DFT results

formula, method, interfacial energy per unit area (γ_int) [J/m2]
Ti2Ga–ZnO(000-1) interface, r2SCAN, -3.36